C on Si's site with added H near the interface of nitrided SiO2 on the polar faces of 4H-SiC, 3.2 Å into 4H-SiC from interface 1, Si face (0001) of 4H-SiC against nitrided SiO2 by HSE06 (remark: one site in one model; the passivant doesn't stay bonded at the defect; not checked against measurements) → passivation energy (negative if exothermic) relative to molecular H2, for E_F at the 4H-SiC mid-gap -0.50 eV